Calculated properties

Calculations on the (111) surface of Ta3Cu (Pm-3m) (9.3 Å film) with PET-OMAD-S (machine-learned potential) yield an E_surf of 2.4 J/m2.
With PET-OMat-S (machine-learned potential), we obtain for a (100)-oriented surface of NbReSi4 (C2/m, #12) (7.9 Å thick film) an E_surf of 1.8 J/m2.
Calculations on the (110) surface of fluorite-type LuH2 (Fm-3m) (8.8 Å film) with DFT (PBE) (remark: doubtful: it includes the strain energy of another functional's geometry) yield an E_surf of 1.2 J/m2.
Calculations on a (11-20)-oriented surface of Hg4Te5Zn (R3m, #160) (6.8 Å thick film) with DFT (PBEsol) yield an E_surf of 0.2 J/m2.